Task: estimate the HSE06 result for wurtzite-structure Al0.67Sc0.33N containing 4.17 at.% calcium and 4.17 at.% silicon relative to total cations (no applied stress, one SQS realization with cell contents Al28Sc16Si2Ca2N48) (remark: the same calculation in r2SCAN+rVV10 missed its lab check).
Answer: squared thickness-mode coupling factor k_t² 19.4 %

Task: estimate the LDA result for wurtzite-type Ga0.75Sc0.25N with boron substituted on 8.33% of the cation sites (no applied stress, one SQS realization with cell contents Ga32Sc12B4N48) (remark: not checked against measurements).
Answer: squared thickness-mode coupling factor k_t² 8.3 %

Q: What does PBEsol give for wurtzite-structure GaN containing 16.7 at.% zinc and 16.7 at.% silicon relative to total cations (no applied stress, one SQS realization with cell contents Ga32Zn8Si8N48) (remark: not checked against measurements)?
A: The squared thickness-mode coupling factor k_t² is 1.3 %.

Q: What does PBEsol give for wurtzite-structure AlN containing 12.5 at.% beryllium and 12.5 at.% titanium relative to total cations (no applied stress, one SQS realization with cell contents Al36Be6Ti6N48) (remark: the same calculation in r2SCAN+rVV10 missed its lab check)?
A: The squared thickness-mode coupling factor k_t² is 14.6 %.

Q: What does PBEsol give for wurtzite-type AlN with lutetium substituted on 33.3% of the cation sites (film orientation (0001), -3% biaxial strain, Al32Lu16N48 simulation cell, one quasi-random structure) (remark: the same calculation in r2SCAN+rVV10 missed its lab check)?
A: The squared thickness-mode coupling factor k_t² is 6.2 %.

Q: What does r2SCAN give for wurtzite AlN with In on 16.7% of the cation sites ((0001) film at -2% biaxial strain, one quasi-random Al40In8N48 cell) (remark: the same calculation in r2SCAN+rVV10 missed its lab check)?
A: The squared thickness-mode coupling factor k_t² is 2.9 %.

Task: estimate the r2SCAN+rVV10 result for wurtzite-type ZnO with cadmium substituted on 8.33% of the cation sites (no applied stress, one SQS realization with cell contents Zn44Cd4O48) (remark: not checked against measurements).
Answer: squared thickness-mode coupling factor k_t² 9.3 %

Q: What does r2SCAN+rVV10 give for wurtzite-structure AlN containing 16.7 at.% zinc and 16.7 at.% germanium relative to total cations (no applied stress, one SQS realization with cell contents Al32Zn8Ge8N48) (remark: this method missed its lab check)?
A: The squared thickness-mode coupling factor k_t² is 3.6 %.